Calculated properties

Compound, Space group, Theory, Remark, Highest Γ-point phonon frequency [cm^-1]
Zn4S2SeTe, P3m1, PET-OMat-S (machine-learned potential), without LO-TO splitting, 311